1. B1 lithium chloride, +2.4% biaxial strain in (110), no Poisson relaxation: rSCAN electron effective mass m* 0.47 m_e
2. tetragonal Cu2MgO4 in I4_1/a: GLLB-SC electron effective mass m* 1.84 m_e
3. GeP (germanium phosphide), 2D sheet, biaxially strained in plane by -1%: DFT-PBEsol electron effective mass m* 0.26 m_e
4. InGaAl2O6 in R3, -3.6% biaxial strain in the (10-10) plane, other dimensions held: DFT-PBEsol electron effective mass m* 0.34 m_e